DFT results

| Crystal | Space group | Theory | Magnetic moment at the europium sites with the 4f moments of dysprosium omitted [μB] | Site moments without the 4f moments of Dy (Dy) [μB] |
|---|---|---|---|---|
| EuDyPd2In4 | Amm2 | r2SCAN | 6.78 | 0.03 |